Computed values

Crystal & Symmetry & System & Functional & Result & measured \\
\hline
NiAs-type MgTe & - & under biaxial strain of +3% in the (11-20) plane, other dimensions fixed & DFT-PBEsol & static dielectric constant 24 & unstrained MgTe (β, wurtzite, P63mc): static permittivity = 6.1 \\
monoclinic In$_3$AlP$_3$Sb & Cm & at the lattice parameters of Ga$_3$AlP$_3$Sb & DD-r2SCANH & calculated band gap 1.1 eV & - \\
tetragonal WMo$_7$ & I4/mmm & - & DFT-r2SCAN & density of states within about 0.2 eV of the Fermi level 0.522 states/eV per atom & - \\
trigonal KTlS & P3m1 & - & DFT-PBEsol & bulk modulus 18 GPa & - \\